r2SCAN ΔSCF gives the beryllium-hydrogen pair (Be<sub>Si</sub>–H<sub>i</sub>) in 4H-SiC (4H polytype, charge -1, on the Si site with 4 C at 1.89 to 1.90 Å, atom: Be with 1 H at 1.57 Å and 3 C at 1.79 to 1.80 Å, part of the defect) (remark: such values missed their lab check, which had only other elements) a Be 1s XPS chemical shift vs. Be on the Si site (q = -2) of 0.97 eV.

r2SCAN ΔSCF gives Be on B's site next to Si on B's site in cubic BAs (space group F-43m) (charge 0, atom: Be with 4 As at 2.13 Å, part of the defect) (remark: such values missed their lab check, which had only other elements; one k-point can split like atoms by about 0.3 eV) a Be 1s XPS chemical shift vs. Be on the B site (q = -1) of 0.50 eV.

r2SCAN ΔSCF predicts that the beryllium-chlorine pair (Be<sub>Ga</sub>–Cl<sub>O</sub>) in β-Ga<sub>2</sub>O<sub>3</sub> (space group No. 12) (charge +2, on the O site with 3 Ga at 1.84 to 1.94 Å and the Ga site with 4 O at 1.84 to 1.87 Å, atom: Be with 3 O at 1.57 to 1.62 Å and 1 Cl at 2.31 Å, part of the defect) (remark: such values missed their lab check, which had only other elements; the ground state's spin is unsure) has a Be 1s XPS chemical shift vs. Be on the Ga site (q = -1) of 1.26 eV.

HSE06 ΔSCF on r2SCAN geometries predicts that the beryllium-sulfur pair (Be<sub>C</sub>–S<sub>C</sub>) in cubic diamond (C) (charge 0, atom: Be with 3 C at 1.61 Å and 1 S at 1.76 Å, part of the defect) (remark: such values missed their lab check, which had only other elements; one k-point can split like atoms by about 0.3 eV) has a Be 1s XPS chemical shift vs. Be on the C site (q = -2) of 3.25 eV.

PBEsol ΔSCF on r2SCAN geometries gives the beryllium-lithium pair (Be<sub>Ga</sub>–Li<sub>i</sub>) in GaAs (charge 0, atom: Be with 4 As at 2.24 to 2.35 Å and 1 Li at 2.41 Å, part of the defect) (remark: such values missed their lab check, which had only other elements; one k-point can split like atoms by about 0.3 eV; less sure, as charge may have moved towards the hole) a Be 1s XPS chemical shift vs. Be on the Ga site (q = -1) of 0.42 eV.

PBEsol ΔSCF on r2SCAN geometries predicts that interstitial beryllium in GaN (charge +2, atom: Be with 3 N at 1.68 Å and 6 Ga at 2.26 to 2.60 Å, part of the defect) (remark: such values missed their lab check, which had only other elements) has a Be 1s XPS chemical shift vs. Be on the Ga site (q = -1) of 2.67 eV.